Computed values

Within r2SCAN meta-GGA, In on Hf's site next to interstitial H in monoclinic HfO2 (P21/c) (net spin 1 μB at charge -1 and 0 μB at charge -2, in a metastable form at charge -2) (remark: one charge is never the lowest (negative U); the pair isn't bound at some charges; one charge would lose its carrier to a band) is found to have a ΔQ (-1/-2) of 1.83 amu^½ Å and a max. atomic displacement, -1/-2 of 0.12 angstrom.
Within ωB97M-V/SMD//B3LYP-D4 with no outer waters, aqueous [VO(C6H4O2)(H2O)3] (distorted octahedral, doublet, ligand bound by 2 phenolic O; ligand, in any protonation state: catecholate) is found to have a HOMO level of -7.632 eV, a LUMO energy (may be a diffuse state) of 0.572 eV, a solvation energy ΔE_solv in implicit solvent of -184.2 kJ/mol and a μ of 14.42 D.
Within r²SCAN+rVV10, polar o-Hf0.5Zr0.5O2 co-doped with cation-site Al (6.25%) and anion-site Cl (3.12%) (zero pressure, single Hf15Zr15Al2O62Cl2 SQS realization, lowest switching path found with all atoms free to move independently, 32 f.u.) (remark: not checked against measurements) is found to have an energy barrier for polarization reversal of 32.9 meV per formula unit.
gaseous CoCl(NH2) (name: amidochlorocobalt) was studied in G0W0@ωB97X-D3(BJ)//ωB97X-D3(BJ) (remark: not checked against measurements), where its IE of occupied level 13, numbered from the top with degenerate levels merged equals 13.1 eV, its IE of occupied level 14, numbered from the top with degenerate levels merged equals 14.0 eV, its IE of occupied level 15, numbered from the top with degenerate levels merged equals 14.2 eV, its IE of occupied level 16, numbered from the top with degenerate levels merged equals 14.4 eV, its IE of occupied level 17, numbered from the top with degenerate levels merged equals 15.5 eV and its IE of occupied level 18, numbered from the top with degenerate levels merged equals 16.6 eV.